| Compound | System | Theory | Remark | Defect level (+2/0) above E_V of a-In3GaZn2O8 [eV] |
|---|---|---|---|---|
| near-interface oxygen vacancy in the a-HfO2/a-In3GaZn2O8 stack with 2 Al substituted for 2 Hf next to the vacancy | within non-crystalline HfO2, 0.1 Å from interface no. 1 | HSE06 hybrid DFT | one site in one model; a nearby site is lower; a lower state of another sort isn't counted; includes a wider rearrangement of the stack; this method missed its lab check | 0.86 |